* SrRhAs(001) (P213), film thickness 6.5 Å: mBEEF E_vac − EF 3.38 eV
* Nb5Sn(100) (Cmmm), film thickness 6.9 Å: GGA-PBEsol E_vac − EF 4.70 eV
* Pt2SSe3, As-on-Se substitution (site 2 of 2) in a sheet, 1/12 substitution: r²SCAN (remark: doubtful) E_vac − EF 5.64 eV
* hexagonal close-packed Sn(11-20), film thickness 11.8 Å: vdW-DF2 E_vac − EF 4.38 eV; vs experiment: Sn (γ): work function 4.38 eV (outgassed surface, photoelectric threshold)
* RuPdP (F-43m), (110) surface, 7.8 Å film: HSE06 (remark: doubtful) E_vac − EF 4.74 eV
* HfMoN2(11-20) (P-6m2), film thickness 7.3 Å: GGA-PBEsol E_vac − EF 4.11 eV
* La3FeGa3Ge2(10-10) (P-62m), film thickness 18.5 Å: r2SCAN+rVV10 E_vac − EF 2.91 eV
* CoNi2Al2, (001)-oriented slab, ~7 Å thick, indexed on the ordered crystal's axes, outermost Ni replaced by Pt: r²SCAN E_vac − EF 5.38 eV